Simulation summary

praseodymium lanthanum cobalt phosphide Pr3LaCo8P8 (No. 123)
functional: GGA-PBE
lattice parameter a: 3.800 Å
unit-cell edge length c: 21.73 Å

HfZrCN (No. 160)
functional: r²SCAN
lattice parameter a: 3.260 Å
unit-cell edge length c: 16.01 Å
calculated density: 9.996 g/cm^3
average nearest-neighbor distance: 2.293 Å